rev-vdW-DF2 predicts that the I_Si defect 0.7 Å beneath the Si/Ti-terminated (210) surface of TiSi (axes b < c < a, I relaxes off the site) has a perpendicular height of iodine measured from the outermost atoms of the clean surface of 1.10 Å, an off-center displacement of I of 1.81 Å, an I–Ti NN distance of 2.78 Å, an I–Si NN distance of 3.07 Å, a Bader charge on I of -0.55 e and a maximum displacement of the host atoms of 0.19 Å.